Relaxed structures from a DFT study of the ligand transfer F* + GaCl3 → Cl* + GaFCl2, which hands Cl to a top La atom (originally bonded to 9 F) on LaF3(0001)

They can include metastable forms and reference structures, such as a clean host or a free molecule. Learned potentials proposed many of the starting structures, and made any amorphous part.

A slab (Cl3F81GaLa27), relaxed in r2SCAN+rVV10 with the first 24 atoms held:
112
Lattice="12.3864 0 0 6.1932 10.727 0 0 0 25" pbc="T T F"
F 9.851 0.834 6.003
F 6.738 0.966 6.004
F 1.99 1.778 6.003
F 3.66 4.408 6.004
F 12.938 4.535 6
F 8.18 5.353 6.004
F 9.845 7.982 6
F 6.738 8.114 6.003
F 14.376 8.937 6
F 10.323 3.577 6.57
F 16.513 7.152 6.57
F 10.322 10.725 6.57
F 0 0 7.025
F 6.193 3.575 7.031
F 12.386 7.151 7.018
La 8.314 2.275 7.205
La 4.007 2.389 7.205
La 12.455 2.486 7.204
La 14.505 5.848 7.205
La 10.198 5.968 7.205
La 6.259 6.062 7.205
La 8.312 9.424 7.204
La 16.392 9.543 7.204
La 12.455 9.638 7.205
F 14.45 3.577 8.011
F 8.258 7.152 8.013
F 14.451 10.725 8.01
F 2.271 0.897 8.407
F 5.838 1.157 8.432
F 10.47 1.517 8.413
F 8.471 4.474 8.417
F 12.025 4.726 8.411
F 4.273 5.096 8.412
F 14.663 8.052 8.4
F 5.84 8.313 8.41
F 10.465 8.67 8.405
F 8.121 2.125 9.611
F 12.667 2.375 9.607
F 3.968 2.632 9.604
F 14.289 5.73 9.6
F 6.482 5.965 9.605
F 10.197 6.209 9.606
F 8.116 9.299 9.618
F 12.669 9.508 9.603
F 16.375 9.78 9.608
F 4.141 0.011 10.373
F 10.309 3.567 10.39
F 4.134 7.145 10.357
La 2.11 1.212 10.83
La 10.274 1.211 10.845
F 6.182 3.578 10.837
La 12.369 4.719 10.84
La 4.084 4.789 10.83
La 8.29 4.781 10.847
La 6.186 8.29 10.839
La 14.498 8.348 10.816
La 10.284 8.376 10.823
La 6.201 1.158 10.874
F 12.383 7.151 10.93
F 6.195 10.721 10.903
F 14.44 3.577 11.273
F 8.264 7.156 11.279
F 14.443 10.707 11.295
F 14.646 6.176 12.046
F 4.255 2.127 12.071
F 12.086 2.42 12.067
F 8.362 2.597 12.079
F 10.417 5.679 12.062
F 5.895 5.975 12.066
F 16.619 9.256 12.068
F 12.087 9.598 12.053
F 8.483 9.789 12.086
F 10.113 0.881 13.247
F 1.912 1.545 13.248
F 8.076 5.081 13.248
F 6.574 8.32 13.238
F 14.25 8.56 13.241
F 3.927 4.467 13.26
F 12.704 4.785 13.263
F 10.224 8.064 13.263
F 6.496 1.166 13.365
F 10.296 3.545 13.673
F 4.153 7.17 13.663
F 4.148 0.036 13.761
La 12.307 9.527 14.42
La 4.009 2.333 14.485
La 8.374 2.378 14.532
La 12.306 2.474 14.47
La 10.272 5.825 14.464
La 14.585 6.002 14.451
La 6.138 6.06 14.481
La 16.471 9.436 14.478
La 8.383 9.545 14.483
F 6.204 10.72 14.613
F 6.164 3.546 14.697
F 12.387 7.117 14.736
F 14.406 10.671 15.043
F 14.42 3.613 15.065
F 8.278 7.162 15.059
F 8.719 4.467 15.639
F 4.187 5.414 15.644
F 2.484 0.853 15.658
F 10.414 1.692 15.651
F 11.791 4.48 15.68
F 14.934 8.007 15.66
F 5.69 8.134 15.652
F 10.395 8.931 15.679
F 5.649 0.847 15.857
Cl 7.815 2.159 17.629
Cl 4.282 2.884 17.61
Ga 5.808 1.351 17.677
Cl 11.709 10.305 18.792

A slab (Cl3F81GaLa27), relaxed in r2SCAN+rVV10 with the first 24 atoms held:
112
Lattice="12.3864 0 0 6.1932 10.727 0 0 0 25" pbc="T T F"
F 9.851 0.834 6.003
F 6.738 0.966 6.004
F 1.99 1.778 6.003
F 3.66 4.408 6.004
F 12.938 4.535 6
F 8.18 5.353 6.004
F 9.845 7.982 6
F 6.738 8.114 6.003
F 14.376 8.937 6
F 10.323 3.577 6.57
F 16.513 7.152 6.57
F 10.322 10.725 6.57
F 0 0 7.025
F 6.193 3.575 7.031
F 12.386 7.151 7.018
La 8.314 2.275 7.205
La 4.007 2.389 7.205
La 12.455 2.486 7.204
La 14.505 5.848 7.205
La 10.198 5.968 7.205
La 6.259 6.062 7.205
La 8.312 9.424 7.204
La 16.392 9.543 7.204
La 12.455 9.638 7.205
F 8.258 0.001 8.003
F 2.065 3.575 8.003
F 8.256 7.151 7.999
F 2.266 0.888 8.424
F 5.836 1.164 8.408
F 10.477 1.514 8.406
F 8.459 4.469 8.417
F 12.025 4.746 8.422
F 4.29 5.096 8.425
F 14.649 8.049 8.404
F 5.835 8.32 8.415
F 10.481 8.662 8.414
F 8.142 2.115 9.605
F 12.669 2.403 9.6
F 3.969 2.619 9.6
F 14.326 5.705 9.6
F 6.491 5.998 9.617
F 10.141 6.198 9.618
F 8.141 9.259 9.617
F 12.676 9.568 9.605
F 16.341 9.77 9.605
F 10.323 3.582 10.411
F 4.133 7.147 10.411
F 10.316 10.725 10.412
La 6.195 1.149 10.823
La 10.283 1.213 10.821
F 6.196 3.579 10.773
La 8.296 4.796 10.839
F 12.382 7.153 10.777
La 6.198 8.295 10.838
La 10.278 8.364 10.839
La 14.488 8.366 10.822
F 6.194 10.722 10.777
La 2.096 1.225 10.853
La 12.398 4.723 10.853
La 4.083 4.778 10.854
F 2.063 3.575 11.242
F 8.258 0 11.306
F 8.258 7.152 11.301
F 4.284 2.151 12.052
F 12.105 2.37 12.051
F 8.374 2.637 12.067
F 10.509 5.713 12.095
F 5.885 5.919 12.095
F 14.578 6.21 12.051
F 16.673 9.304 12.066
F 12.107 9.512 12.067
F 8.377 9.821 12.095
F 10.145 0.924 13.237
F 6.514 1.17 13.239
F 14.307 8.629 13.239
F 1.941 1.655 13.299
F 3.787 4.429 13.301
F 12.848 4.644 13.3
F 8.122 5.145 13.259
F 10.066 8.039 13.259
F 6.585 8.273 13.258
F 10.288 3.572 13.66
F 16.529 7.181 13.661
F 10.34 10.702 13.661
La 4.147 2.228 14.474
La 8.339 2.383 14.463
La 12.24 2.445 14.472
La 10.235 5.847 14.493
La 6.14 6.091 14.493
La 14.576 6.055 14.473
La 8.397 9.517 14.492
La 16.474 9.464 14.463
La 12.344 9.607 14.463
F 6.184 3.602 14.589
F 12.368 7.13 14.593
F 6.22 10.722 14.59
F 8.258 -0.001 15.025
F 8.258 7.152 15.17
F 14.449 3.576 15.383
F 2.594 0.798 15.646
F 5.76 0.943 15.643
F 10.32 1.693 15.643
F 11.776 4.504 15.646
F 4.206 5.425 15.647
F 14.887 8.093 15.644
F 8.677 4.398 15.665
F 5.663 8.165 15.665
F 10.431 8.895 15.666
Ga 14.448 3.576 17.323
Cl 12.835 2.2 17.657
Cl 4.059 2.864 17.659
Cl 14.065 5.661 17.657

A slab (Cl3F81GaLa27), relaxed in r2SCAN+rVV10 with the first 24 atoms held:
112
Lattice="12.3864 0 0 6.1932 10.727 0 0 0 25" pbc="T T F"
F 9.851 0.834 6.003
F 6.738 0.966 6.004
F 1.99 1.778 6.003
F 3.66 4.408 6.004
F 12.938 4.535 6
F 8.18 5.353 6.004
F 9.845 7.982 6
F 6.738 8.114 6.003
F 14.376 8.937 6
F 10.323 3.577 6.57
F 16.513 7.152 6.57
F 10.322 10.725 6.57
F 0 0 7.025
F 6.193 3.575 7.031
F 12.386 7.151 7.018
La 8.314 2.275 7.205
La 4.007 2.389 7.205
La 12.455 2.486 7.204
La 14.505 5.848 7.205
La 10.198 5.968 7.205
La 6.259 6.062 7.205
La 8.312 9.424 7.204
La 16.392 9.543 7.204
La 12.455 9.638 7.205
F 8.259 0.002 8.013
F 2.064 3.576 8.012
F 8.255 7.149 8.013
F 2.279 0.9 8.423
F 5.832 1.149 8.424
F 10.467 1.528 8.415
F 8.478 4.475 8.416
F 12.027 4.728 8.413
F 4.272 5.103 8.41
F 14.664 8.053 8.407
F 5.833 8.302 8.409
F 10.467 8.671 8.42
F 8.099 2.143 9.607
F 12.675 2.37 9.606
F 3.996 2.643 9.599
F 14.293 5.722 9.605
F 6.477 5.94 9.605
F 10.192 6.215 9.607
F 8.102 9.289 9.599
F 12.676 9.52 9.599
F 16.387 9.79 9.604
F 4.128 0 10.381
F 10.322 3.576 10.386
F 4.129 7.152 10.355
La 10.288 1.218 10.841
La 12.38 4.725 10.841
La 4.095 4.801 10.833
La 8.297 4.783 10.842
La 6.183 8.298 10.832
La 14.496 8.357 10.832
F 0.001 0.001 10.921
La 6.186 1.147 10.851
La 2.107 1.211 10.85
F 6.193 3.575 10.925
F 12.386 7.152 10.926
La 10.286 8.371 10.85
F 8.257 0 11.297
F 2.064 3.577 11.299
F 8.257 7.151 11.298
F 4.205 2.135 12.041
F 12.132 9.594 12.042
F 8.434 9.726 12.041
F 12.13 2.444 12.058
F 8.437 2.575 12.059
F 10.397 5.708 12.059
F 5.916 6.03 12.059
F 14.652 6.167 12.061
F 16.594 9.26 12.059
F 10.237 0.902 13.26
F 6.466 1.26 13.321
F 1.868 1.396 13.316
F 4.04 4.494 13.253
F 12.678 4.842 13.261
F 8.048 4.985 13.261
F 10.242 8.072 13.318
F 6.477 8.402 13.25
F 14.261 8.563 13.251
F 4.128 0 13.609
F 10.323 3.575 13.627
F 4.129 7.152 13.667
La 4.109 2.319 14.442
La 8.323 9.549 14.442
La 12.341 9.585 14.442
La 8.388 2.429 14.466
La 12.284 2.473 14.465
La 10.298 5.824 14.465
La 6.104 6.04 14.478
La 14.567 5.997 14.479
La 16.489 9.417 14.478
F 0.011 0.016 14.788
F 6.201 3.558 14.793
F 12.368 7.155 14.79
F 8.246 0.017 14.969
F 2.056 3.56 14.966
F 8.277 7.152 14.966
F 2.768 0.765 15.703
F 5.463 0.79 15.71
F 10.353 1.802 15.663
F 8.773 4.436 15.663
F 11.843 4.488 15.664
F 4.16 5.364 15.652
F 14.949 8.021 15.651
F 5.665 8.075 15.65
F 10.341 9.172 15.707
Ga 4.129 0 17.287
Cl 4.108 2.114 17.9
Cl 8.497 9.657 17.895
Cl 12.159 9.686 17.908

A slab (Cl3F81GaLa27), relaxed in r2SCAN+rVV10 with the first 24 atoms held:
112
Lattice="12.3864 0 0 6.1932 10.727 0 0 0 25" pbc="T T F"
F 9.851 0.834 6.003
F 6.738 0.966 6.004
F 1.99 1.778 6.003
F 3.66 4.408 6.004
F 12.938 4.535 6
F 8.18 5.353 6.004
F 9.845 7.982 6
F 6.738 8.114 6.003
F 14.376 8.937 6
F 10.323 3.577 6.57
F 16.513 7.152 6.57
F 10.322 10.725 6.57
F 0 0 7.025
F 6.193 3.575 7.031
F 12.386 7.151 7.018
La 8.314 2.275 7.205
La 4.007 2.389 7.205
La 12.455 2.486 7.204
La 14.505 5.848 7.205
La 10.198 5.968 7.205
La 6.259 6.062 7.205
La 8.312 9.424 7.204
La 16.392 9.543 7.204
La 12.455 9.638 7.205
F 8.267 0 8.011
F 2.06 3.568 8.008
F 8.252 7.16 8.01
F 2.283 0.906 8.404
F 5.84 1.174 8.404
F 10.469 1.527 8.416
F 8.452 4.477 8.402
F 12.029 4.729 8.413
F 4.284 5.073 8.421
F 14.661 8.053 8.415
F 5.824 8.301 8.396
F 10.467 8.673 8.437
F 8.134 2.141 9.609
F 12.657 2.348 9.618
F 3.966 2.609 9.628
F 14.336 5.673 9.605
F 6.471 5.987 9.606
F 10.145 6.197 9.591
F 8.065 9.346 9.603
F 12.688 9.585 9.597
F 16.428 9.785 9.622
F 10.313 3.606 10.396
F 16.493 7.128 10.372
F 10.345 10.711 10.402
F 12.404 7.159 10.695
La 2.118 1.196 10.824
La 6.202 1.155 10.819
La 10.288 1.249 10.846
F 6.185 3.583 10.783
La 12.384 4.743 10.838
La 8.286 4.814 10.821
La 6.155 8.299 10.808
La 14.485 8.375 10.829
La 4.078 4.779 10.862
La 10.298 8.338 10.877
F 12.379 0.006 11.015
F 8.289 0.002 11.243
F 8.236 7.196 11.237
F 14.431 3.553 11.299
F 10.509 5.842 12.045
F 4.273 2.114 12.108
F 12.05 2.479 12.078
F 8.395 2.661 12.084
F 5.888 5.972 12.083
F 14.556 6.223 12.068
F 16.597 9.176 12.086
F 12.135 9.469 12.064
F 8.504 9.764 12.054
F 6.704 0.983 13.172
F 8.198 5.339 13.159
F 6.511 8.391 13.246
F 10.166 0.888 13.284
F 1.841 1.375 13.271
F 3.753 4.466 13.28
F 12.655 4.808 13.261
F 14.309 8.625 13.289
F 10.17 8.142 13.402
F 10.206 3.613 13.717
F 4.202 0.035 13.791
F 4.166 7.001 13.802
F 6.19 3.582 14.119
La 8.304 9.674 14.409
La 8.28 2.339 14.5
La 4.048 2.353 14.521
La 12.202 2.475 14.466
La 10.26 5.871 14.524
La 14.486 5.945 14.468
La 6.31 6.05 14.489
La 16.5 9.324 14.479
La 12.416 9.67 14.467
F 12.373 7.21 14.674
F 12.332 0.012 14.784
F 14.319 3.534 15.003
F 8.295 7.313 15.096
F 14.524 10.656 15.112
F 8.326 4.536 15.534
F 5.922 1.208 15.557
F 2.564 0.868 15.71
F 10.284 1.883 15.722
F 11.832 4.494 15.658
F 14.983 7.904 15.678
F 5.711 8.077 15.677
F 10.296 9.172 15.901
Cl 4.329 4.872 16.276
F 10.475 6.666 16.875
Ga 10.644 8.331 17.536
Cl 12.712 8.897 17.639
Cl 9.163 8.836 18.937

A slab (Cl3F81GaLa27), relaxed in r2SCAN+rVV10 with the first 24 atoms held:
112
Lattice="12.3864 0 0 6.1932 10.727 0 0 0 25" pbc="T T F"
F 9.851 0.834 6.003
F 6.738 0.966 6.004
F 1.99 1.778 6.003
F 3.66 4.408 6.004
F 12.938 4.535 6
F 8.18 5.353 6.004
F 9.845 7.982 6
F 6.738 8.114 6.003
F 14.376 8.937 6
F 10.323 3.577 6.57
F 16.513 7.152 6.57
F 10.322 10.725 6.57
F 0 0 7.025
F 6.193 3.575 7.031
F 12.386 7.151 7.018
La 8.314 2.275 7.205
La 4.007 2.389 7.205
La 12.455 2.486 7.204
La 14.505 5.848 7.205
La 10.198 5.968 7.205
La 6.259 6.062 7.205
La 8.312 9.424 7.204
La 16.392 9.543 7.204
La 12.455 9.638 7.205
F 14.444 3.574 8.011
F 8.258 7.156 8.018
F 14.456 10.722 8.012
F 2.278 0.9 8.399
F 5.838 1.159 8.438
F 10.467 1.513 8.41
F 8.465 4.476 8.403
F 12.027 4.718 8.405
F 4.273 5.088 8.414
F 14.667 8.055 8.408
F 5.836 8.31 8.408
F 10.461 8.684 8.415
F 8.123 2.121 9.61
F 12.66 2.342 9.608
F 3.954 2.631 9.605
F 14.289 5.717 9.596
F 6.476 5.964 9.604
F 10.203 6.215 9.587
F 8.087 9.337 9.617
F 12.68 9.522 9.605
F 16.402 9.784 9.634
F 4.126 7.133 10.342
F 4.153 0.014 10.388
F 10.307 3.578 10.358
La 2.111 1.194 10.819
La 10.278 1.233 10.845
F 6.184 3.576 10.83
La 12.368 4.726 10.827
La 4.08 4.781 10.841
La 8.29 4.786 10.821
La 6.171 8.287 10.837
La 14.496 8.349 10.83
La 10.295 8.376 10.838
La 6.214 1.152 10.891
F 12.389 7.152 10.908
F 18.568 10.72 11.008
F 8.258 7.17 11.244
F 14.429 3.567 11.292
F 14.467 10.705 11.318
F 10.41 5.704 12.022
F 14.651 6.174 12.037
F 4.246 2.162 12.069
F 12.072 2.488 12.059
F 8.373 2.595 12.07
F 5.885 5.986 12.076
F 16.578 9.146 12.112
F 12.114 9.585 12.054
F 8.517 9.757 12.078
F 10.222 0.861 13.248
F 1.862 1.443 13.232
F 8.129 5.18 13.179
F 6.558 8.349 13.247
F 3.87 4.513 13.285
F 12.612 4.903 13.256
F 10.288 8.075 13.288
F 14.211 8.459 13.285
F 6.514 1.119 13.364
F 4.154 0.068 13.743
F 10.259 3.544 13.672
F 4.185 7.061 13.809
F 6.197 3.549 14.437
La 10.287 5.821 14.436
La 14.504 6.018 14.438
La 3.977 2.387 14.452
La 8.359 2.359 14.547
La 12.246 2.427 14.456
La 6.271 6.051 14.486
La 16.503 9.375 14.51
La 12.291 9.546 14.464
La 8.387 9.611 14.479
F 6.196 10.7 14.732
F 14.308 3.599 14.92
F 12.359 7.135 14.856
F 8.332 7.218 15.03
F 14.44 10.644 14.963
F 8.573 4.549 15.568
F 2.49 0.938 15.67
F 10.387 1.692 15.676
F 11.743 4.44 15.673
F 14.987 7.957 15.691
F 5.747 8.095 15.678
F 10.349 9.045 15.708
F 5.511 1.01 15.877
Cl 4.233 4.959 16.282
F 7.704 2.015 16.92
Ga 6.346 1.015 17.562
Cl 13.058 9.666 17.674
Cl 5.148 2.012 18.969

A slab (ClF80La27), relaxed in r2SCAN+rVV10 with the first 24 atoms held:
108
Lattice="12.3864 0 0 6.1932 10.727 0 0 0 25" pbc="T T F"
F 9.851 0.834 6.003
F 6.738 0.966 6.004
F 1.99 1.778 6.003
F 3.66 4.408 6.004
F 12.938 4.535 6
F 8.18 5.353 6.004
F 9.845 7.982 6
F 6.738 8.114 6.003
F 14.376 8.937 6
F 10.323 3.577 6.57
F 16.513 7.152 6.57
F 10.322 10.725 6.57
F 0 0 7.025
F 6.193 3.575 7.031
F 12.386 7.151 7.018
La 8.314 2.275 7.205
La 4.007 2.389 7.205
La 12.455 2.486 7.204
La 14.505 5.848 7.205
La 10.198 5.968 7.205
La 6.259 6.062 7.205
La 8.312 9.424 7.204
La 16.392 9.543 7.204
La 12.455 9.638 7.205
F 8.266 -0.001 8.011
F 14.445 3.57 8.005
F 8.254 7.158 8.009
F 2.277 0.9 8.412
F 5.84 1.171 8.406
F 10.474 1.519 8.416
F 8.452 4.476 8.397
F 12.032 4.73 8.411
F 4.284 5.08 8.422
F 14.659 8.051 8.418
F 5.828 8.307 8.408
F 10.467 8.677 8.419
F 8.138 2.135 9.607
F 12.664 2.361 9.621
F 3.957 2.614 9.617
F 14.333 5.677 9.604
F 6.472 5.988 9.607
F 10.153 6.198 9.585
F 8.089 9.329 9.611
F 12.679 9.573 9.597
F 16.41 9.778 9.63
F 4.147 0 10.409
F 10.318 3.592 10.38
F 16.497 7.131 10.394
F 12.393 7.15 10.729
La 2.114 1.198 10.845
La 6.204 1.158 10.824
La 10.285 1.238 10.845
F 6.192 3.583 10.754
La 12.39 4.729 10.828
La 8.289 4.802 10.806
La 6.168 8.295 10.834
La 10.287 8.357 10.841
La 14.481 8.369 10.84
La 4.081 4.772 10.861
F 12.377 0.004 10.978
F 8.246 7.18 11.227
F 14.43 3.558 11.306
F 14.479 10.722 11.252
F 10.49 5.773 12.027
F 4.287 2.176 12.089
F 12.055 2.463 12.082
F 8.389 2.655 12.078
F 5.88 5.962 12.087
F 14.553 6.207 12.064
F 16.617 9.181 12.113
F 12.133 9.472 12.056
F 8.476 9.775 12.075
F 6.692 0.996 13.168
F 8.191 5.327 13.151
F 10.152 0.878 13.287
F 1.864 1.446 13.283
F 3.752 4.489 13.295
F 12.628 4.811 13.284
F 10.16 8.091 13.295
F 6.569 8.333 13.273
F 14.302 8.581 13.3
F 4.188 0.081 13.69
F 10.209 3.584 13.698
F 4.168 7.027 13.821
F 6.199 3.595 14.137
La 10.263 5.86 14.433
La 8.275 2.32 14.495
La 4.041 2.37 14.511
La 12.206 2.468 14.47
La 14.49 5.973 14.461
La 6.312 6.062 14.486
La 16.496 9.345 14.504
La 8.414 9.631 14.473
La 12.34 9.656 14.458
F 12.359 7.17 14.713
F 12.369 0.003 14.757
F 14.289 3.569 15.039
F 8.345 7.248 15.134
F 14.495 10.645 15.124
F 5.901 1.214 15.549
F 8.388 4.519 15.531
F 2.602 0.875 15.717
F 10.295 1.837 15.717
F 11.712 4.517 15.697
F 14.942 7.922 15.714
F 5.71 8.083 15.699
F 10.436 9.093 15.704
Cl 4.333 4.892 16.282
